Calculated properties

According to rev-vdW-DF2, the reaction Ir(Me-amd)(CO)2* → Ir(CO)2* + Me-amd* on Al/Ir-terminated IrAl(110) (Me-amd: N,N'-dimethylacetamidinate) (remark: this method puts whole depositions too far uphill) has a reaction energy at infinite separation of the adsorbed species of -0.37 eV.

At the r²SCAN+rVV10//rev-vdW-DF2 level, the reaction SiHF* → SiH* + F* on Si/Ti-terminated C54-TiSi2(131) (axes a < b < c) (remark: not checked against measurements) shows a reaction energy at infinite separation of the adsorbed species of -0.56 eV.

According to B2GP-PLYP-D3(BJ)//ωB97X-D3(BJ), the Br-loss channel forming IrBr$_{3}$⁻ in DEA to gaseous IrBr$_{4}$ (remark: not checked against measurements; a ground state's spin is unsure) has a thermochemical threshold at 0 K of -1.27 eV.

According to rev-vdW-DF2, CH$_{3}$C(CH$_{2}$)N(a) → CH$_{3}$C(CH)N(a) + H(a) on CoSi(100)-Co/Si has a C-H bond length in the transition state (breaking bond) of 1.69 Å, a rigid-slab imaginary frequency at the first-order saddle point, given as a positive number of 651 cm-1, a Q$_{ads}$^TS (Bader, net) of -1.57 e and a change in forward activation energy on including zero-point energy of -0.11 eV.

According to optB88-vdW//rev-vdW-DF2, Al(CH$_{3}$)-covered Co(0001) (0.85 nm² cell) (remark: not checked against measurements) has an average formation energy per adsorbate with respect to solid Al, CH$_{4}$ gas and H$_{2}$ gas, 1.2 adsorbates/nm² of -0.75 eV, an average formation energy per adsorbate with respect to solid Al, CH$_{4}$ gas and H$_{2}$ gas, 3.5 adsorbates/nm² of -0.82 eV, an average formation energy per adsorbate with respect to solid Al, CH$_{4}$ gas and H$_{2}$ gas, 4.7 adsorbates/nm² of -0.85 eV, an average formation energy per adsorbate with respect to solid Al, CH$_{4}$ gas and H$_{2}$ gas, 5.9 adsorbates/nm² of -0.85 eV, an average formation energy per adsorbate with respect to solid Al, CH$_{4}$ gas and H$_{2}$ gas, 7.1 adsorbates/nm² of -0.86 eV and an average formation energy per adsorbate with respect to solid Al, CH$_{4}$ gas and H$_{2}$ gas, 8.2 adsorbates/nm² of -0.79 eV.

According to HSE06-D3(BJ) on r²SCAN+rVV10 geometries, an antiparallel bilayer of PtS2 on H-MoTe2 in AbA CbA stacking (sites lettered from the bottom, anions in capitals, strained to a common lattice) (remark: not checked against measurements) has an electrostatic potential of the top vacuum region relative to the bottom one of -227.0 mV.

At the r²SCAN+rVV10 on rev-vdW-DF2 geometries level, an ordered monolayer of the phosphonic acid C2H7O3P (R-PO(OH)2 → RPO3H* + ½ H2, R = ethyl) on unmodified copper (111) (4.55 molecules per nm², 1 per cell) (remark: this kind of calculation missed its lab check; such changes were mostly too negative) shows a work function change upon coating of -1.19 eV.

At the HSE06 ΔSCF on r²SCAN+rVV10 geometries level, a surface Hf atom (bonded to 5 O and N, and to O of the adsorbate; 1.2 Å below the adsorbate-free surface's top heavy atom; one of 2 alike) beside reacted acetylacetone (enol) (split into C5H7O2 (on Hf) and H (on N)) on aminated monoclinic HfO2(001), with 3.8 bridging NH2 and 3.8 bridging OH per nm² (coverage 0.95 per nm²) (remark: its lab check passed, but had no case like this; the surface is metastable, as it has a lower form; other products may be lower; less sure for a transition metal in a compound) shows a XPS chemical shift of Hf 4f7/2 from the substrate component of -0.09 eV.